Calculated properties

crystal; space group; functional; result
FeCo5; P-62m; optB88-vdW; total magnetic moment per atom 1.7 μ_B/atom
AuInSn; P63mc; AM05; formation enthalpy -0.1 eV/atom